Calculated properties

| compound | space group | system | method | calculated band-gap energy [eV] | expt. |
|---|---|---|---|---|---|
| rhombohedral ordered In<sub>0.6</sub>Al<sub>0.4</sub>As<sub>0.2</sub>Sb<sub>0.8</sub> | R3m | -0.5% (0001) biaxial strain | B1WC | 0.37 | - |
| hexagonal cesium bromide CsBr | P6<sub>3</sub>/mmc | starting from the wurtzite structure | DFT-HSE06 | 5.06 | CsBr (Pm-3m): band gap = 7.3 eV |